Cu [#225], periodically ordered alloy containing 1 Bi_Cu per 16 Cu lattice sites, neutral Cu15Bi cell, space group Im-3m by r2SCAN => mean lattice constant a (of the host's cell) 3.678 Å
TiN [#225], periodically ordered alloy containing 1 F_N per 8 N lattice sites, neutral Ti8N7F cell of symmetry Fm-3m by r2SCAN => mean lattice constant a (of the host's cell) 4.270 Å
Mo [Im-3m], ordered alloy with Nb on 1 of 16 Mo sites, neutral Mo15Nb cell of symmetry Pm-3m by r2SCAN => mean lattice constant a (of the host's cell) 3.160 Å